compound  space group  case  method  total magnetic moment per cell [Bohr magnetons]  largest single-site spin moment (m_max) [Bohr magnetons]
cubic perovskite RbMgF3  Pm-3m  V_Mg× center, 35 atoms/cell  PBE  2  0.188